{"formula": "Σ3 (111)[1-10] symmetric tilt grain boundary in L12 Al3Sc", "case": "uniaxial strain along the GB normal at 0 K with no lateral strain, 40-site bicrystal supercell, shortest dimension 5.8 Å, 12 Å between GBs, E_cut = 450 eV, zero strain at the clean bicrystal length, positive in tension", "xc": "RPBE", "stress along the loading direction at 18% strain [GPa]": 12.4, "stress along the loading direction at 18.75% strain [GPa]": 10.7, "stress along the loading direction at 19.5% strain [GPa]": 9.4}
{"formula": "the reaction AlH2(Cp)* → AlH(Cp)* + H* on Al-terminated NiAl(100)", "xc": "r2SCAN+rVV10//rev-vdW-DF2", "remark": "the same calculation in rev-vdW-DF2 missed its lab check; an adsorbate's ring lies on the surface, and has nearly left its metal", "forward activation barrier from the adsorbed reactant [eV]": 0.74}
{"formula": "W", "sg": "Im-3m", "case": "randomly distributed Ir_W substitutional defects, 3.0 defects per 100 lattice sites", "xc": "PBEsol", "electronic density of states at the Fermi energy, N(EF) [states/(eV atom)]": 0.58}
{"formula": "(0001)-oriented β-Si3N4 with 6.0 NH2 and 6.0 NH surface species per nm²", "case": "band of the rock of CH3 bonded to Si (the higher in wavenumber of 2 such; 2 modes per cell) at the reacting site after the step N-H* + SiMe3(NMe2) → N-SiMe2(NMe2)* + CH4, cell covering 1.5 square nanometres", "xc": "r2SCAN+rVV10", "remark": "the product may have lower forms", "contribution of the assigned motion to the band [%]": 56}
{"formula": "CH3CH2OH* → CH2CH2OH* + H* on Ru(0001) at a TMM precoverage of 2.9 nm⁻²", "case": "1.02 nm² cell, tmm: trimethylenemethane", "xc": "r2SCAN+rVV10//rev-vdW-DF2", "remark": "the same calculation in rev-vdW-DF2 missed its lab check on clean surfaces' barriers", "forward activation barrier from the adsorbed reactant [eV]": 1.08, "Ea,rev (from separately adsorbed products) [eV]": 0.96, "transition-state energy relative to the gas-phase reactant [eV]": 0.71}
{"formula": "diamond cubic Si", "sg": "Fd-3m", "case": "substitutional carbon impurity adjacent to a substitutional nitrogen impurity, spin magnetic moments of 1 and 0 μB in charge states 0 and -1, respectively", "xc": "r2SCAN + one-dimensional multiphonon theory with HSE06 coupling", "remark": "other routes probably dominate; such values missed their lab check badly, and real capture can be far faster", "σn(T = 300 K) for direct multiphonon capture of an electron at a defect of charge 0 [cm²]": 1.1e-17}
{"formula": "monolayer MoS2 with 5.7 O per nm² added", "case": "recoil ejection of S from the surface, kick along the outward normal to the S atom, which has 2 S-Mo and 1 S-S bonds to the surface and lies 4.55 Å below the highest atom, 1.40 nm² cell at 0 K", "xc": "r2SCAN", "mean length of its S-Mo bonds to the surface before the kick [Å]": 2.41, "length of its S-S bond to the surface (before the kick) [Å]": 2.34, "initial Bader charge of the S recoil atom [e]": -0.37, "mean Bader charge ⟨q_Mo⟩ of its bonding partners before the recoil [e]": 1.17, "mean Bader charge ⟨q_S⟩ of its bonding partners before the recoil [e]": 0.18}
{"formula": "fluorinated (-111) facet of m-HfO2 carrying 18.3 F per square nanometre", "case": "reaction HfBr2* + F* + SiBr4(g) → HfBr3* + SiFBr3(g) at a top Hf atom (originally bonded to 6 F; already out on the surface, 6.3 Å from its lattice site), after surface restructuring, in a cell of 1.31 nm²", "xc": "ωB97M-V//r2SCAN+rVV10", "remark": "not checked against measurements; the surface has many rebuilt forms, and lower ones may exist; the surface is metastable, as it has a lower form", "reaction energy of the ligand's uptake [eV]": -0.27}
{"formula": "amorphous multicomponent oxide with In, Ga and Zn cations in a mole ratio of 2:1:1", "case": "O atom (of a hydroxyl; neighbours Ga at 1.89 Å (which has 4 O), In at 2.22 Å (6 O); H at 0.966 Å; 0.97 Å from the defect) at interstitial H (charge +1; as a hydroxyl; nearest metals Ga at 2.5 Å, In at 2.7 Å, In at 3.0 Å, In at 3.3 Å and Zn at 3.5 Å), 1 eV smearing, energy calibration from the experimental ZnO peak position", "xc": "LAK with a full core hole on r2SCAN geometries", "remark": "not checked against measurements; a learned potential made the glass", "cross section at the 1st of 2 maxima in the O K-edge NEXAFS spectrum [Mb]": 1.81, "oxygen K-edge photoabsorption cross section at peak 2 of 2 [Mb]": 0.70}
{"formula": "SiBr2CH3* on Si-terminated Mo5Si3(110)", "xc": "rev-vdW-DF2", "remark": "this method missed its lab check", "formation energy with CH4(g), SiH4(g), HBr(g) and H2(g) as reference species [eV]": -2.60}
{"formula": "In-Ga-O in the amorphous phase (In:Ga at. ratio 1:2)", "case": "In atom (neighbours O at 2.06, 2.12, 2.13 and 2.31 Å; nearest metal Ga at 3.11 Å; 2.02 Å from the defect) with the most spin in its sphere at an O vacancy (charge +1; the missing O was bonded to 1 In and 2 Ga; nearest metals Ga at 2.0 Å, In at 2.0 Å, Ga at 2.5 Å, Ga at 3.0 Å and Ga at 3.4 Å)", "xc": "r2SCAN", "remark": "not checked against measurements; a learned potential made the glass; this method's Ga and In couplings were 30 to 70% too small in two measured radicals; the isotropic part lacks core polarization; this form is never the stable one in HSE06", "¹¹⁵In isotropic hyperfine coupling constant [MHz]": 3356, "smallest-magnitude eigenvalue of the In-115 hyperfine matrix [MHz]": 3270, "¹¹⁵In A-tensor principal value (middle by absolute value) [MHz]": 3277, "largest-magnitude principal value of the ¹¹⁵In hyperfine tensor [MHz]": 3520}
{"formula": "bare (100)-oriented copper surface", "case": "C atom (in C2H5Zn; bonded to 3 H and C) of the adsorbed product of the step ZnEt2 → ZnEt* + Et*, areal coverage of 0.99 per square nanometer", "xc": "RPBE ΔSCF on r2SCAN+rVV10 geometries", "remark": "its lab check passed, but had no case like this; the product may have lower forms", "C 1s BE (vs. EF, one-point calibration to experiment) [eV]": 284.48}